Simulation summary

Formula  Space group  System  Theory  Remark  Result
V₅Cr₃  -  (110) slab, ~8 Å thick  LDA  -  DOS within ~0.2 eV of EF 1.101 states/eV per atom
HfIrSn  F4̄3m, cubic  (110) surface, 4.5 Å thin film  HSE  -  DOS within ~0.2 eV of EF 0.999 states/eV per atom
Sc3ZnN  Cmcm  (110) surface, 6.3 Å film  HSE  -  DOS within ~0.2 eV of EF 0.640 states/eV per atom
AgCuAl  P2₁/m, monoclinic  -  vdW-DF-C09  -  DOS within ~0.2 eV of EF 0.274 states/eV per atom
SrMgPd₂Ga  I4̄m2, tetragonal  (100) surface, 4.2 Å thin film  LDA  doubtful  DOS within ~0.2 eV of EF 0.458 states/eV per atom
Zr₄C₃P  R3̄m, rhombohedral  (112̄0) surface, 6.7 Å thin film  vdW-DF-cx  -  DOS within ~0.2 eV of EF 0.406 states/eV per atom
Nb₅Ni  -  (010) slab, thickness ≈ 13 Å, indexed as {110} in the underlying cubic cell, Ti substituted for the outermost Nb  r²SCAN  -  DOS within ~0.2 eV of EF 1.391 states/eV per atom
LaAlSi₂  P3̄m1, trigonal  (112̄0) surface, 4.2 Å thin film  r2SCAN+SOC  -  DOS within ~0.2 eV of EF 0.462 states/eV per atom
Ba₂IrO₄  I4/mmm, tetragonal  (100) surface, 4.0 Å thin film  HSE  -  DOS within ~0.2 eV of EF 0.289 states/eV per atom
Ta₃Ga₂N  P4₁32, cubic  (001) surface, 5.2 Å thin film  HSE  -  DOS within ~0.2 eV of EF 0.425 states/eV per atom
CaMgY₂  P4/mmm, tetragonal  -  rev-vdW-DF2  -  DOS within ~0.2 eV of EF 1.204 states/eV per atom; average vF 1.759 10⁵ m/s
Sc₆IrCo₅  Cmmm, orthorhombic  (010) surface, 19.7 Å thin film  BEEF-vdW  -  DOS within ~0.2 eV of EF 0.592 states/eV per atom; maximum site-projected spin moment 0.912 μB
TaNbWRu  F4̄3m, cubic  (110) surface, 4.5 Å thin film  WC  -  DOS within ~0.2 eV of EF 1.062 states/eV per atom
Pt7Pd2  P-31m  (0001) surface, 13.5 Å film  WC  -  DOS within ~0.2 eV of EF 2.098 states/eV per atom
ZrCoSi  Pnma, orthorhombic  (010) surface, 7.6 Å thin film  r²SCAN  -  DOS within ~0.2 eV of EF 0.784 states/eV per atom
Au₅Zn₂Al₂  C2/m, monoclinic  (001) surface, 10.4 Å thin film  TM  -  DOS within ~0.2 eV of EF 0.258 states/eV per atom